Within optB86b-vdW, the neutral calcium self-interstitial (Ca_i) in AlCa2O4 in I4/mmm (supercell size: 35 atoms, reference: pure elements) (remark: doubtful: it includes the strain energy of another functional's geometry) is found to have a ΔEf of -3.92 eV.
The neutral nitrogen self-interstitial (N_i) in Ga2CaSiN4 in I-42m (32-atom supercell) was studied in r2SCAN, where its net spin magnetic moment per cell equals 1 μB and its largest on-site spin moment equals 0.351 μB.
Within r2SCAN, a (11-20)-oriented AuBa2P surface in R3m (thickness t = 6.8 Å) is found to have an electron affinity (EA) of 2.18 eV.
Within HSE06, a (100)-oriented Sn3HgSbAs surface in P21/m (thickness t = 8.7 Å) is found to have a N(E) within ~0.2 eV of EF of 0.308 states/eV per atom.
L12 TiPt3 in Pm-3m was studied in PBEsol+DMFT, where its long-time d-shell moment in the paramagnet (maximum over sites) equals 0.119 μB and its maximum instantaneous local moment of a d shell equals 1.555 μB.
a (11-20)-oriented AgNiPt2 surface in R-3m (thickness t = 6.8 Å) was studied in HISS, where its computed energy gap equals 0.00 eV.
Within rev-vdW-DF2, neutral antisite magnesium on the rhodium sublattice (Mg_Rh) in RhMg2Sr in R3m (32-atom supercell) is found to have a N(E) within ~0.4 eV of EF of 0.578 states/eV per atom.
a (110)-oriented NiRh8 surface in I4/mmm (thickness t = 5.6 Å) was studied in HSE03 (remark: doubtful: it includes the strain energy of another functional's geometry), where its γ_surf equals 2.43 J/m^2.
A substitutional mercury impurity at the indium site (Hg_In) in PtGa2In6O8 in Fm-3m (site fraction 1/12) was studied in PBEsol, where its substitutional energy equals 2.80 eV.
Within HISS, a (010)-oriented Zn3Hg2S4Se surface in Cm (thickness t = 3.9 Å) is found to have a valence band maximum below the vacuum level of 6.76 eV.
a (100)-oriented BiScO3 surface in Pnma (thickness t = 8.8 Å) was studied in r2SCAN+D3(BJ), where its computed direct gap Eg,dir equals 2.652 eV.
a (100)-oriented CuBaSF surface in P4/nmm (thickness t = 12.1 Å) was studied in PBEsol, where its electron affinity (EA) equals 1.74 eV.
a (010)-oriented Pb3SSe2 surface in P21/m (thickness t = 4.3 Å) was studied in TPSS (remark: doubtful: it includes the strain energy of another functional's geometry), where its γ_surf equals 0.19 J/m^2.
Within PBEsol, a substitutional iron impurity at the ruthenium site (Fe_Ru) in AlNiRuMn in F-43m (site fraction 1/8) is found to have a substitutional energy of 0.26 eV.
Na5CuAs2 in C2/m was studied in PET-MAD-S 1.6 (machine-learned potential), where its mean atomic volume equals 22.3 A^3/atom.
Within r2SCAN, Cd12Be3As2Se13 in P1 (dopants on nearby sites) is found to have a pair interaction energy (negative = attractive) of -1.032 eV.